Within r²SCAN, Hf4ZrC5 (space group I4/m) is found to have a states at the Fermi level per eV per atom of its element (Hf 5d) of 0.072, a states at the Fermi level per eV per atom of its element (Zr 4d) of 0.085 and a states at the Fermi level per eV per atom of its element (C 2p) of 0.15.
Within HSE06, NaCuHf2Se5 (space group Cmcm) is found to have a computed band gap of 1.26 eV.